Simulation summary

Q: What does PBEsol on HSE06 geometries give for Co replacing Ti (CoTi) in anatase titanium dioxide in I4_1/amd (charge +2, spin 3/2, about C1 symmetry, nucleus: Co with 6 O at 1.76 to 1.93 Å, part of the defect and with the most spin) (remark: transition-metal guests' couplings missed their lab check; a lower, rearranged state exists; another electronic state than HSE06's; the orbital term is left out, and may be large)?
A: The A_iso(⁵⁹Co) is -74.5 MHz and the b(⁵⁹Co) (defined by A∥ = a + 2b) is -21.3 MHz.